Relaxed structures from a DFT study of Si at the coincidence interface of Mo(110) with two sheets of graphene

They can include metastable forms and reference structures, such as a clean host or a free molecule. Learned potentials proposed many of the starting structures, and made any amorphous part.

A periodic cell (C88Mo95Si), relaxed in r2SCAN+rVV10 with the first 60 atoms held:
184
Lattice="1.8149 10.2666 0 -9.9819 5.1333 0 1.5356 -0.8638 19.158" pbc="T T T"
C -5.473 10.73 13.515
C -4.086 11.024 13.556
C -4.894 8.398 13.664
C -3.52 8.694 13.7
C -5.863 9.403 13.68
C -3.122 10.023 13.72
C -6.438 11.729 13.681
C -6.036 13.057 13.738
C -4.665 13.352 13.743
C -3.699 12.345 13.768
C -5.284 7.086 13.942
C -6.088 4.4 14.004
C 2.191 6.304 14.019
C -2.564 7.698 13.98
C -7.204 9.109 14.049
C -6.99 14.052 14.034
C -4.173 2.376 14.132
C -4.732 4.732 14.127
C -8.411 5.111 14.133
C -7.046 5.419 14.098
C -4.325 6.07 14.054
C -2.96 6.374 14.087
C -6.639 6.76 14.107
C -1.772 10.313 14.091
C 1.794 4.966 14.169
C 1.209 7.289 14.19
C -7.604 7.77 14.231
C -1.184 7.99 14.183
C 1.611 8.627 14.218
C -0.783 9.33 14.216
C 0.599 0.989 14.321
C -1.795 1.696 14.327
C 0.995 2.318 14.279
C -3.769 3.719 14.279
C -2.386 4.034 14.284
C 0.403 4.657 14.289
C -1.989 5.363 14.285
C -0.193 6.996 14.263
C 0.618 9.624 14.3
C -1.373 11.651 14.26
C -0.797 0.695 14.408
C -1.396 3.029 14.396
C 0.005 3.324 14.389
C -0.593 5.658 14.356
Mo -6.158 7.075 16.447
Mo 1.085 1.962 16.542
Mo -7.962 4.524 16.469
Mo -5.227 4.489 16.457
Mo -2.489 4.467 16.54
Mo -3.43 7.044 16.461
Mo 2.043 7.047 16.482
Mo -0.707 7.073 16.534
Mo -7.042 9.609 16.457
Mo -4.327 9.641 16.536
Mo -1.64 9.649 16.503
Mo 1.114 9.608 16.546
Mo -5.235 12.199 16.531
Mo -2.529 12.222 16.48
Mo -1.604 1.899 16.568
Mo 0.206 4.518 16.552
Mo -3.161 2.804 1.745
Mo -0.422 2.798 1.736
Mo -9.501 5.362 1.73
Mo -6.789 5.371 1.732
Mo -4.064 5.37 1.737
Mo -1.334 5.364 1.746
Mo -7.687 7.933 1.729
Mo -4.975 7.938 1.728
Mo -2.241 7.928 1.747
Mo 0.475 7.934 1.735
Mo -8.593 10.501 1.739
Mo -5.879 10.504 1.72
Mo -3.155 10.495 1.745
Mo -0.431 10.503 1.747
Mo -6.786 13.071 1.731
Mo -4.066 13.07 1.738
Mo -7.694 4.087 3.949
Mo -5.872 6.645 3.946
Mo -8.608 6.657 3.944
Mo -1.348 1.525 3.953
Mo -4.975 4.089 3.97
Mo -2.238 4.085 3.976
Mo 0.467 4.096 3.959
Mo -3.153 6.652 3.959
Mo -0.428 6.657 3.975
Mo -6.789 9.216 3.95
Mo -4.07 9.217 3.952
Mo -1.332 9.214 3.972
Mo 1.378 9.222 3.959
Mo -7.701 11.792 3.959
Mo -4.984 11.787 3.952
Mo -2.248 11.786 3.963
Mo 0.458 0.221 6.145
Mo -7.681 7.943 6.119
Mo -3.16 10.508 6.142
Mo -3.15 2.818 6.194
Mo -0.41 2.797 6.226
Mo -6.813 5.388 6.188
Mo -4.053 5.374 6.195
Mo -1.35 5.384 6.215
Mo 1.353 5.369 6.192
Mo -4.975 7.915 6.169
Mo -2.245 7.931 6.183
Mo 0.461 7.934 6.229
Mo -5.907 10.499 6.159
Mo -0.433 10.513 6.194
Mo -6.797 13.082 6.185
Mo -4.072 13.078 6.154
Si -8.631 6.662 8.171
Mo -4.993 4.093 8.331
Mo 0.48 4.083 8.3
Mo -5.934 6.649 8.345
Mo -6.832 9.194 8.334
Mo -4.087 9.182 8.292
Mo -1.365 9.269 8.338
Mo -4.985 11.735 8.288
Mo -2.282 11.808 8.315
Mo -1.349 1.518 8.368
Mo -2.237 4.048 8.398
Mo -7.71 4.114 8.366
Mo -3.152 6.614 8.363
Mo -0.381 6.733 8.417
Mo 1.427 9.298 8.397
Mo -7.692 11.8 8.359
C -4.068 10.404 10.411
C -5.078 2.766 10.468
C -3.476 8.067 10.505
C -4.476 9.067 10.505
C -2.665 10.699 10.488
C -6.453 11.088 10.473
C -5.063 11.409 10.504
C -4.665 12.741 10.484
C -4.687 4.101 10.6
C -3.882 6.728 10.602
C -2.087 8.365 10.628
C -5.872 8.755 10.608
C -1.683 9.691 10.642
C -2.265 12.027 10.585
C -7.425 12.095 10.602
C -7.021 13.446 10.644
C -2.696 2.071 10.741
C -3.291 4.396 10.728
C -5.684 5.1 10.651
C -5.287 6.437 10.67
C -6.862 9.743 10.657
C -5.646 13.753 10.655
C -7.071 4.808 10.818
C -2.897 5.737 10.777
C 1.194 6.628 10.756
C -1.123 7.35 10.829
C -6.275 7.423 10.805
C 0.239 7.654 10.806
C 0.651 8.993 10.796
C -0.312 10.006 10.753
C -1.718 1.074 10.888
C -2.311 3.408 10.912
C 2.012 9.323 10.877
C -1.529 6.031 10.995
C -8.21 9.443 11.019
C 0.804 5.313 11.06
C 0.598 0.36 11.198
C -0.372 1.367 11.224
C -0.961 3.701 11.245
C -0.566 5.034 11.221
C -8.015 5.796 11.178
C -7.615 7.125 11.187
C 1.397 2.994 11.297
C 0.015 2.697 11.371
Mo -6.167 3.215 18.645
Mo -7.053 5.779 18.639
Mo -4.335 5.792 18.637
Mo -5.227 8.356 18.64
Mo -6.146 10.933 18.646
Mo 0.207 0.65 18.709
Mo -3.452 3.214 18.68
Mo -0.703 3.219 18.72
Mo 2.043 3.227 18.671
Mo -1.615 5.784 18.7
Mo 1.13 5.795 18.678
Mo -2.513 8.338 18.668
Mo 0.199 8.348 18.678
Mo 2.918 8.357 18.672
Mo -3.438 10.905 18.665
Mo -0.726 10.907 18.689

A periodic cell (C88Mo95Si), relaxed in r2SCAN+rVV10 with the first 60 atoms held:
184
Lattice="1.8149 10.2666 0 -9.9819 5.1333 0 1.5356 -0.8638 19.158" pbc="T T T"
C -5.473 10.73 13.515
C -4.086 11.024 13.556
C -4.894 8.398 13.664
C -3.52 8.694 13.7
C -5.863 9.403 13.68
C -3.122 10.023 13.72
C -6.438 11.729 13.681
C -6.036 13.057 13.738
C -4.665 13.352 13.743
C -3.699 12.345 13.768
C -5.284 7.086 13.942
C -6.088 4.4 14.004
C 2.191 6.304 14.019
C -2.564 7.698 13.98
C -7.204 9.109 14.049
C -6.99 14.052 14.034
C -4.173 2.376 14.132
C -4.732 4.732 14.127
C -8.411 5.111 14.133
C -7.046 5.419 14.098
C -4.325 6.07 14.054
C -2.96 6.374 14.087
C -6.639 6.76 14.107
C -1.772 10.313 14.091
C 1.794 4.966 14.169
C 1.209 7.289 14.19
C -7.604 7.77 14.231
C -1.184 7.99 14.183
C 1.611 8.627 14.218
C -0.783 9.33 14.216
C 0.599 0.989 14.321
C -1.795 1.696 14.327
C 0.995 2.318 14.279
C -3.769 3.719 14.279
C -2.386 4.034 14.284
C 0.403 4.657 14.289
C -1.989 5.363 14.285
C -0.193 6.996 14.263
C 0.618 9.624 14.3
C -1.373 11.651 14.26
C -0.797 0.695 14.408
C -1.396 3.029 14.396
C 0.005 3.324 14.389
C -0.593 5.658 14.356
Mo -6.158 7.075 16.447
Mo 1.085 1.962 16.542
Mo -7.962 4.524 16.469
Mo -5.227 4.489 16.457
Mo -2.489 4.467 16.54
Mo -3.43 7.044 16.461
Mo 2.043 7.047 16.482
Mo -0.707 7.073 16.534
Mo -7.042 9.609 16.457
Mo -4.327 9.641 16.536
Mo -1.64 9.649 16.503
Mo 1.114 9.608 16.546
Mo -5.235 12.199 16.531
Mo -2.529 12.222 16.48
Mo -1.604 1.899 16.568
Mo 0.206 4.518 16.552
Mo -3.151 2.794 1.742
Mo -0.413 2.798 1.738
Mo -9.489 5.362 1.728
Mo -6.781 5.37 1.732
Mo -4.056 5.368 1.74
Mo -1.319 5.362 1.735
Mo -7.675 7.932 1.728
Mo -4.965 7.936 1.732
Mo -2.229 7.929 1.738
Mo 0.491 7.936 1.741
Mo -8.578 10.501 1.734
Mo -5.862 10.494 1.731
Mo -3.146 10.491 1.743
Mo -6.772 13.065 1.736
Mo -4.06 13.067 1.742
Mo -0.42 10.499 1.752
Mo -3.148 6.646 3.946
Mo -0.414 6.656 3.945
Mo -7.668 11.784 3.947
Mo -1.324 1.514 3.968
Mo -7.685 4.088 3.967
Mo -4.962 4.082 3.959
Mo -2.239 4.074 3.955
Mo 0.493 4.081 3.95
Mo -8.593 6.652 3.961
Mo -5.87 6.65 3.953
Mo -6.778 9.223 3.967
Mo -4.035 9.206 3.969
Mo -1.328 9.223 3.962
Mo 1.399 9.222 3.962
Mo -4.951 11.779 3.962
Mo -2.23 11.783 3.972
Mo -1.351 5.344 6.126
Mo 0.505 7.947 6.149
Mo 0.468 0.249 6.208
Mo -3.132 2.806 6.189
Mo -0.408 2.807 6.197
Mo -6.779 5.372 6.179
Mo -4.073 5.376 6.171
Mo 1.38 5.384 6.202
Mo -7.677 7.933 6.174
Mo -4.963 7.926 6.171
Mo -2.206 7.906 6.212
Mo -5.858 10.494 6.167
Mo -3.109 10.498 6.196
Mo -0.411 10.508 6.214
Mo -6.777 13.064 6.178
Mo -4.033 13.066 6.181
Si -0.412 6.598 8.149
Mo -7.682 4.107 8.302
Mo -2.237 4.142 8.282
Mo 0.494 4.154 8.316
Mo -3.119 6.611 8.325
Mo -8.594 6.71 8.333
Mo -4.044 9.17 8.32
Mo -4.957 11.758 8.285
Mo -1.3 1.621 8.448
Mo -4.945 4.047 8.384
Mo -5.849 6.623 8.363
Mo -1.322 9.073 8.385
Mo -6.8 9.245 8.365
Mo 1.413 9.26 8.387
Mo -7.691 11.824 8.362
Mo -2.205 11.751 8.37
C -5.038 10.159 10.449
C -7.599 5.903 10.525
C -2.659 9.445 10.511
C -2.274 10.806 10.544
C -0.901 11.128 10.543
C -4.641 11.505 10.522
C -3.248 11.807 10.542
C -5.63 12.493 10.517
C 0.012 1.477 10.599
C -7.017 3.567 10.553
C -5.624 3.869 10.641
C -8 4.554 10.571
C -6.209 6.201 10.623
C -8.582 6.905 10.622
C -5.817 7.527 10.593
C -4.42 7.808 10.573
C -6.812 8.54 10.643
C -4.046 9.155 10.555
C 2.405 9.378 10.602
C -6.428 9.865 10.614
C 0.07 10.067 10.581
C 1.435 10.387 10.6
C -4.631 2.875 10.674
C -5.211 5.197 10.695
C -8.2 8.253 10.686
C -7.019 12.188 10.685
C 1.981 8.051 10.776
C -1.695 8.454 10.835
C -7.418 10.866 10.787
C -2.314 2.166 10.89
C -0.949 2.469 10.906
C -3.444 6.814 10.869
C -0.333 8.758 10.889
C -3.286 3.163 11.022
C 0.813 4.11 10.986
C -3.851 5.491 10.983
C -0.551 3.795 11.126
C 1.217 5.439 11.111
C -2.089 7.129 11.067
C 0.64 7.768 11.112
C -2.893 4.487 11.185
C -1.521 4.798 11.306
C -1.126 6.136 11.32
C 0.254 6.447 11.284
Mo -6.162 3.216 18.644
Mo -7.049 5.778 18.642
Mo -4.331 5.793 18.64
Mo -5.223 8.355 18.641
Mo 0.213 0.648 18.702
Mo -3.449 3.211 18.678
Mo -0.7 3.22 18.719
Mo 2.05 3.222 18.67
Mo -1.612 5.786 18.699
Mo 1.137 5.792 18.673
Mo -2.51 8.34 18.669
Mo 0.207 8.347 18.681
Mo 2.925 8.355 18.674
Mo -6.14 10.931 18.654
Mo -3.434 10.903 18.664
Mo -0.721 10.904 18.691

A periodic cell (C88Mo95Si), relaxed in r2SCAN+rVV10 with the first 60 atoms held:
184
Lattice="1.8149 10.2666 0 -9.9819 5.1333 0 1.5356 -0.8638 19.158" pbc="T T T"
C -5.473 10.73 13.515
C -4.086 11.024 13.556
C -4.894 8.398 13.664
C -3.52 8.694 13.7
C -5.863 9.403 13.68
C -3.122 10.023 13.72
C -6.438 11.729 13.681
C -6.036 13.057 13.738
C -4.665 13.352 13.743
C -3.699 12.345 13.768
C -5.284 7.086 13.942
C -6.088 4.4 14.004
C 2.191 6.304 14.019
C -2.564 7.698 13.98
C -7.204 9.109 14.049
C -6.99 14.052 14.034
C -4.173 2.376 14.132
C -4.732 4.732 14.127
C -8.411 5.111 14.133
C -7.046 5.419 14.098
C -4.325 6.07 14.054
C -2.96 6.374 14.087
C -6.639 6.76 14.107
C -1.772 10.313 14.091
C 1.794 4.966 14.169
C 1.209 7.289 14.19
C -7.604 7.77 14.231
C -1.184 7.99 14.183
C 1.611 8.627 14.218
C -0.783 9.33 14.216
C 0.599 0.989 14.321
C -1.795 1.696 14.327
C 0.995 2.318 14.279
C -3.769 3.719 14.279
C -2.386 4.034 14.284
C 0.403 4.657 14.289
C -1.989 5.363 14.285
C -0.193 6.996 14.263
C 0.618 9.624 14.3
C -1.373 11.651 14.26
C -0.797 0.695 14.408
C -1.396 3.029 14.396
C 0.005 3.324 14.389
C -0.593 5.658 14.356
Mo -6.158 7.075 16.447
Mo 1.085 1.962 16.542
Mo -7.962 4.524 16.469
Mo -5.227 4.489 16.457
Mo -2.489 4.467 16.54
Mo -3.43 7.044 16.461
Mo 2.043 7.047 16.482
Mo -0.707 7.073 16.534
Mo -7.042 9.609 16.457
Mo -4.327 9.641 16.536
Mo -1.64 9.649 16.503
Mo 1.114 9.608 16.546
Mo -5.235 12.199 16.531
Mo -2.529 12.222 16.48
Mo -1.604 1.899 16.568
Mo 0.206 4.518 16.552
Mo -0.416 2.794 1.73
Mo -9.5 5.365 1.734
Mo -6.785 5.375 1.731
Mo -4.068 5.372 1.74
Mo -1.326 5.368 1.74
Mo -7.68 7.933 1.729
Mo -4.963 7.933 1.735
Mo -2.238 7.925 1.746
Mo 0.486 7.934 1.746
Mo -8.587 10.504 1.738
Mo -5.875 10.498 1.735
Mo -3.155 10.496 1.747
Mo -0.435 10.497 1.74
Mo -6.777 13.068 1.726
Mo -4.067 13.068 1.742
Mo -3.153 2.799 1.751
Mo -2.249 4.082 3.948
Mo 0.484 4.091 3.944
Mo -6.772 9.217 3.95
Mo -1.341 1.509 3.958
Mo -7.699 4.088 3.963
Mo -4.976 4.087 3.958
Mo -3.138 6.64 3.975
Mo -8.594 6.652 3.952
Mo -5.882 6.658 3.97
Mo -0.43 6.658 3.965
Mo -4.053 9.212 3.962
Mo -1.332 9.217 3.974
Mo 1.386 9.217 3.965
Mo -7.687 11.79 3.962
Mo -4.974 11.788 3.966
Mo -2.249 11.783 3.966
Mo -0.453 2.779 6.129
Mo 1.396 5.378 6.146
Mo 0.486 0.243 6.196
Mo -3.176 2.815 6.176
Mo -1.314 5.342 6.215
Mo -6.782 5.371 6.179
Mo -4.068 5.365 6.183
Mo -4.964 7.926 6.176
Mo -2.22 7.928 6.209
Mo 0.477 7.942 6.215
Mo -7.708 7.951 6.203
Mo -5.882 10.498 6.173
Mo -3.136 10.5 6.184
Mo -0.425 10.508 6.192
Mo -6.808 13.085 6.198
Mo -4.066 13.08 6.181
Si 0.476 4.038 8.159
Mo -1.344 1.575 8.281
Mo -2.224 4.044 8.316
Mo -7.705 4.144 8.328
Mo -3.146 6.59 8.35
Mo -8.597 6.724 8.322
Mo -4.065 9.185 8.286
Mo -4.975 11.808 8.286
Mo -4.952 4.054 8.376
Mo -0.434 6.521 8.391
Mo -5.9 6.676 8.377
Mo -1.32 9.183 8.386
Mo -6.806 9.261 8.363
Mo 1.408 9.329 8.435
Mo -2.238 11.748 8.389
Mo -7.691 11.829 8.37
C -4.174 7.554 10.491
C -0.042 8.521 10.54
C -3.779 8.903 10.531
C -2.386 9.206 10.546
C -4.767 9.892 10.502
C -4.337 11.233 10.522
C -5.323 12.218 10.534
C -4.92 13.566 10.5
C -5.346 3.597 10.643
C -7.72 4.301 10.601
C -3.186 6.552 10.629
C -1.8 6.839 10.58
C -5.564 7.261 10.642
C 0.926 7.455 10.566
C 2.293 7.782 10.565
C -1.414 8.201 10.564
C -6.158 9.585 10.648
C -2.944 11.537 10.634
C -6.716 11.908 10.556
C -7.296 14.273 10.568
C -4.348 2.597 10.742
C -4.955 4.922 10.66
C -3.564 5.209 10.712
C -7.34 5.649 10.669
C -5.951 5.935 10.663
C -1.953 10.542 10.67
C -7.148 10.579 10.715
C -6.558 8.263 10.77
C -0.839 5.853 10.932
C 0.526 6.154 10.919
C 0.363 9.831 10.869
C 1.727 10.133 10.881
C -2.596 4.218 11.017
C -8.311 6.641 10.97
C -0.608 10.83 11.023
C 0.307 1.193 11.115
C -3.001 2.89 11.088
C 1.502 5.162 11.101
C -7.906 7.969 11.096
C -2.035 1.882 11.238
C -1.234 4.535 11.191
C -0.659 2.192 11.343
C 1.116 3.843 11.294
C -0.262 3.532 11.379
Mo -6.165 3.216 18.649
Mo -7.051 5.778 18.639
Mo -4.336 5.793 18.639
Mo -5.225 8.354 18.644
Mo 0.207 0.651 18.707
Mo -3.45 3.215 18.683
Mo -0.704 3.22 18.72
Mo 2.046 3.225 18.671
Mo -1.612 5.787 18.699
Mo 1.133 5.794 18.674
Mo -2.516 8.338 18.672
Mo 0.202 8.347 18.685
Mo 2.921 8.356 18.668
Mo -6.144 10.931 18.654
Mo -3.437 10.903 18.66
Mo -0.73 10.905 18.685

A periodic cell (C88Mo95Si), relaxed in r2SCAN+rVV10 with the first 60 atoms held:
184
Lattice="1.8149 10.2666 0 -9.9819 5.1333 0 1.5356 -0.8638 19.158" pbc="T T T"
C -5.473 10.73 13.515
C -4.086 11.024 13.556
C -4.894 8.398 13.664
C -3.52 8.694 13.7
C -5.863 9.403 13.68
C -3.122 10.023 13.72
C -6.438 11.729 13.681
C -6.036 13.057 13.738
C -4.665 13.352 13.743
C -3.699 12.345 13.768
C -5.284 7.086 13.942
C -6.088 4.4 14.004
C 2.191 6.304 14.019
C -2.564 7.698 13.98
C -7.204 9.109 14.049
C -6.99 14.052 14.034
C -4.173 2.376 14.132
C -4.732 4.732 14.127
C -8.411 5.111 14.133
C -7.046 5.419 14.098
C -4.325 6.07 14.054
C -2.96 6.374 14.087
C -6.639 6.76 14.107
C -1.772 10.313 14.091
C 1.794 4.966 14.169
C 1.209 7.289 14.19
C -7.604 7.77 14.231
C -1.184 7.99 14.183
C 1.611 8.627 14.218
C -0.783 9.33 14.216
C 0.599 0.989 14.321
C -1.795 1.696 14.327
C 0.995 2.318 14.279
C -3.769 3.719 14.279
C -2.386 4.034 14.284
C 0.403 4.657 14.289
C -1.989 5.363 14.285
C -0.193 6.996 14.263
C 0.618 9.624 14.3
C -1.373 11.651 14.26
C -0.797 0.695 14.408
C -1.396 3.029 14.396
C 0.005 3.324 14.389
C -0.593 5.658 14.356
Mo -6.158 7.075 16.447
Mo 1.085 1.962 16.542
Mo -7.962 4.524 16.469
Mo -5.227 4.489 16.457
Mo -2.489 4.467 16.54
Mo -3.43 7.044 16.461
Mo 2.043 7.047 16.482
Mo -0.707 7.073 16.534
Mo -7.042 9.609 16.457
Mo -4.327 9.641 16.536
Mo -1.64 9.649 16.503
Mo 1.114 9.608 16.546
Mo -5.235 12.199 16.531
Mo -2.529 12.222 16.48
Mo -1.604 1.899 16.568
Mo 0.206 4.518 16.552
Mo -3.146 2.799 1.75
Mo -0.415 2.797 1.745
Mo -9.499 5.362 1.735
Mo -6.781 5.369 1.732
Mo -4.054 5.376 1.733
Mo -7.684 7.926 1.723
Mo -4.966 7.938 1.733
Mo -2.228 7.929 1.744
Mo 0.484 7.936 1.743
Mo -8.587 10.501 1.739
Mo -5.875 10.498 1.721
Mo -3.145 10.493 1.74
Mo -0.421 10.498 1.746
Mo -6.779 13.068 1.728
Mo -4.057 13.068 1.73
Mo -1.321 5.365 1.75
Mo -7.689 4.096 3.941
Mo -4.952 4.091 3.949
Mo -6.787 9.215 3.946
Mo -4.044 9.208 3.941
Mo -7.701 11.789 3.946
Mo -4.962 11.786 3.922
Mo -2.22 11.785 3.948
Mo -1.325 1.518 3.976
Mo -2.232 4.089 3.974
Mo 0.485 4.082 3.974
Mo -3.142 6.646 3.97
Mo -8.59 6.654 3.969
Mo -5.872 6.655 3.953
Mo -0.425 6.652 3.979
Mo -1.328 9.214 3.98
Mo 1.394 9.222 3.977
Mo -5.894 10.48 6.075
Mo -4.016 13.105 6.089
Mo 0.503 0.239 6.209
Mo -3.126 2.818 6.195
Mo -0.421 2.791 6.226
Mo -6.77 5.369 6.182
Mo -4.052 5.383 6.189
Mo -1.343 5.368 6.232
Mo 1.356 5.363 6.194
Mo -7.705 7.918 6.198
Mo -4.963 7.931 6.161
Mo -2.237 7.924 6.218
Mo 0.474 7.943 6.226
Mo -3.139 10.517 6.154
Mo -0.404 10.511 6.215
Mo -6.767 13.065 6.155
Si -4.947 11.794 7.99
Mo -1.35 1.508 8.334
Mo -7.651 4.02 8.34
Mo -2.246 4.068 8.342
Mo -5.872 6.637 8.311
Mo -6.781 9.24 8.311
Mo -4.117 9.292 8.294
Mo -7.581 11.76 8.311
Mo -4.95 4.035 8.353
Mo 0.494 4.117 8.425
Mo -8.579 6.663 8.397
Mo -3.165 6.657 8.399
Mo -0.371 6.67 8.415
Mo 1.422 9.19 8.379
Mo -1.367 9.283 8.377
Mo -2.321 11.783 8.354
C -5.987 8.345 10.514
C -4.594 8.656 10.53
C -2.809 10.291 10.54
C -6.564 10.68 10.545
C -5.799 4.673 10.65
C -5.401 6.014 10.644
C 1.042 6.221 10.599
C -6.391 7.003 10.602
C -3.61 7.637 10.627
C -6.977 9.339 10.584
C -4.2 9.987 10.571
C -7.555 11.679 10.578
C -7.156 13.018 10.562
C -5.767 13.307 10.648
C 1.616 3.897 10.75
C -7.194 4.371 10.656
C -4.005 6.31 10.736
C 0.079 7.236 10.681
C -2.238 7.935 10.672
C 0.488 8.582 10.681
C 1.849 8.898 10.731
C -1.834 9.272 10.654
C -5.185 10.991 10.689
C -2.407 11.623 10.721
C -4.788 12.299 10.746
C -3.406 12.613 10.695
C -4.811 3.684 10.77
C 0.636 4.889 10.838
C -8.182 5.377 10.797
C -7.786 6.708 10.771
C -1.279 6.911 10.809
C -0.475 9.604 10.762
C 1.219 2.568 10.948
C 0.433 -0.05 10.958
C -2.867 1.658 11.035
C -3.046 5.314 11.046
C -0.083 10.921 11.046
C -3.445 3.984 11.062
C -1.675 5.61 11.133
C -0.529 0.946 11.184
C -0.708 4.606 11.201
C -0.129 2.276 11.283
C -2.485 2.981 11.264
C -1.102 3.279 11.372
Mo -6.165 3.218 18.646
Mo -7.05 5.78 18.643
Mo -4.332 5.792 18.63
Mo -5.225 8.355 18.641
Mo 0.212 0.649 18.709
Mo -3.446 3.213 18.68
Mo -0.698 3.218 18.717
Mo 2.046 3.226 18.67
Mo -1.609 5.785 18.702
Mo 1.134 5.793 18.677
Mo -2.512 8.338 18.668
Mo 0.205 8.346 18.683
Mo 2.922 8.356 18.672
Mo -6.146 10.932 18.651
Mo -3.435 10.904 18.661
Mo -0.721 10.904 18.687

A periodic cell (C88Mo96Si), relaxed in r2SCAN+rVV10 with the first 60 atoms held:
185
Lattice="1.8149 10.2666 0 -9.9819 5.1333 0 1.5356 -0.8638 19.158" pbc="T T T"
C -5.473 10.73 13.515
C -4.086 11.024 13.556
C -4.894 8.398 13.664
C -3.52 8.694 13.7
C -5.863 9.403 13.68
C -3.122 10.023 13.72
C -6.438 11.729 13.681
C -6.036 13.057 13.738
C -4.665 13.352 13.743
C -3.699 12.345 13.768
C -5.284 7.086 13.942
C -6.088 4.4 14.004
C 2.191 6.304 14.019
C -2.564 7.698 13.98
C -7.204 9.109 14.049
C -6.99 14.052 14.034
C -4.173 2.376 14.132
C -4.732 4.732 14.127
C -8.411 5.111 14.133
C -7.046 5.419 14.098
C -4.325 6.07 14.054
C -2.96 6.374 14.087
C -6.639 6.76 14.107
C -1.772 10.313 14.091
C 1.794 4.966 14.169
C 1.209 7.289 14.19
C -7.604 7.77 14.231
C -1.184 7.99 14.183
C 1.611 8.627 14.218
C -0.783 9.33 14.216
C 0.599 0.989 14.321
C -1.795 1.696 14.327
C 0.995 2.318 14.279
C -3.769 3.719 14.279
C -2.386 4.034 14.284
C 0.403 4.657 14.289
C -1.989 5.363 14.285
C -0.193 6.996 14.263
C 0.618 9.624 14.3
C -1.373 11.651 14.26
C -0.797 0.695 14.408
C -1.396 3.029 14.396
C 0.005 3.324 14.389
C -0.593 5.658 14.356
Mo -6.158 7.075 16.447
Mo 1.085 1.962 16.542
Mo -7.962 4.524 16.469
Mo -5.227 4.489 16.457
Mo -2.489 4.467 16.54
Mo -3.43 7.044 16.461
Mo 2.043 7.047 16.482
Mo -0.707 7.073 16.534
Mo -7.042 9.609 16.457
Mo -4.327 9.641 16.536
Mo -1.64 9.649 16.503
Mo 1.114 9.608 16.546
Mo -5.235 12.199 16.531
Mo -2.529 12.222 16.48
Mo -1.604 1.899 16.568
Mo 0.206 4.518 16.552
Mo -3.147 2.798 1.742
Mo -0.419 2.792 1.73
Mo -9.502 5.363 1.723
Mo -6.783 5.372 1.715
Mo -4.062 5.366 1.73
Mo -1.332 5.362 1.732
Mo -7.686 7.925 1.711
Mo -4.967 7.931 1.711
Mo -2.242 7.924 1.726
Mo 0.481 7.932 1.722
Mo -8.592 10.497 1.709
Mo -5.873 10.493 1.706
Mo -3.149 10.495 1.728
Mo -0.434 10.5 1.728
Mo -6.775 13.067 1.697
Mo -4.061 13.066 1.718
Mo -7.687 4.073 3.927
Mo -4.958 4.076 3.938
Mo 0.466 4.069 3.93
Mo -8.599 6.64 3.94
Mo -5.883 6.644 3.941
Mo -0.445 6.66 3.929
Mo -6.781 9.203 3.914
Mo -4.068 9.209 3.927
Mo -1.339 9.218 3.941
Mo 1.387 9.212 3.924
Mo -7.683 11.793 3.898
Mo -4.968 11.781 3.926
Mo -2.246 11.787 3.948
Mo -1.336 1.521 3.959
Mo -2.236 4.074 3.962
Mo -3.156 6.644 3.954
Mo 1.424 5.426 6.005
Mo 0.467 0.188 6.137
Mo -6.758 5.33 6.127
Mo -5.002 7.927 6.147
Mo -5.883 10.476 6.112
Mo -3.158 10.507 6.142
Mo -0.44 10.481 6.134
Mo -6.787 13.071 6.131
Mo -4.047 13.069 6.145
Mo -3.136 2.814 6.201
Mo -4.078 5.365 6.173
Mo -1.367 5.393 6.201
Mo -7.713 7.906 6.151
Mo -2.297 7.948 6.154
Mo 0.447 7.956 6.163
Mo -0.41 2.805 6.259
Si 0.475 4.59 8.01
Mo -8.552 6.444 8.25
Mo -1.418 1.337 8.269
Mo -7.687 4.027 8.302
Mo -4.958 4.076 8.348
Mo -2.196 4.072 8.342
Mo -5.905 6.633 8.342
Mo -6.933 9.172 8.345
Mo -4.153 9.268 8.285
Mo -7.711 11.742 8.258
Mo -5.005 11.799 8.268
Mo -2.274 11.769 8.343
Mo -3.203 6.676 8.377
Mo -0.583 6.764 8.353
Mo 1.328 9.091 8.4
Mo -1.42 9.247 8.357
Mo 0.129 2.915 9.541
C -5.054 10.534 10.396
C -5.859 7.908 10.518
C -4.447 8.198 10.459
C -4.054 9.535 10.503
C -2.661 9.858 10.503
C -6.457 10.234 10.534
C -4.639 11.874 10.487
C -5.637 12.879 10.471
C -7.051 3.956 10.579
C -5.642 4.24 10.641
C -5.24 5.576 10.62
C -3.456 7.193 10.639
C -2.074 7.492 10.592
C -1.681 8.857 10.597
C -3.24 12.182 10.611
C -7.024 12.576 10.585
C -6.245 6.577 10.668
C 0.64 8.159 10.711
C -6.852 8.913 10.714
C -0.317 9.198 10.735
C -2.246 11.2 10.701
C -7.432 11.251 10.694
C -4.649 3.253 10.758
C -3.844 5.866 10.755
C 2.001 8.474 10.76
C -8.025 4.952 10.861
C -7.623 6.278 10.922
C -1.118 6.495 10.912
C 0.24 6.811 10.855
C 1.215 5.821 11.043
C 2.401 9.784 11.032
C -2.891 4.878 11.11
C 0.065 10.491 11.144
C -0.909 11.489 11.136
C -3.299 3.549 11.152
C -8.18 8.618 11.177
C -0.376 0.495 11.335
C 0.831 4.518 11.33
C -1.531 5.201 11.264
C -8.567 7.277 11.309
C -2.352 2.547 11.395
C 0.033 1.826 11.539
C -0.556 4.209 11.487
C -0.97 2.855 11.592
Mo -6.166 3.216 18.638
Mo -7.052 5.78 18.633
Mo -4.335 5.787 18.63
Mo -5.227 8.35 18.631
Mo -6.146 10.929 18.642
Mo 0.209 0.649 18.701
Mo -3.448 3.211 18.675
Mo -0.703 3.216 18.714
Mo 2.042 3.224 18.666
Mo -1.612 5.782 18.691
Mo 1.13 5.792 18.665
Mo -2.517 8.335 18.66
Mo 0.201 8.346 18.675
Mo 2.92 8.358 18.659
Mo -3.434 10.901 18.651
Mo -0.726 10.902 18.678
